TiN(111) with a full NH adlayer extending the nitrogen sublattice, surface N atom (bonded to H and 3 Ti, and to B of the adsorbate; donating an H bond to N; 0.4 Å above the adsorbate-free surface's top heavy atom) beside intact adsorbed BCl3, at a coverage of 1.08/nm² | r2SCAN on r2SCAN+rVV10 geometries (remark: an idealized termination) | Bader charge of N (ground state) -1.76 e | Bader charge of N (with the core hole, counting its charge) -1.50 e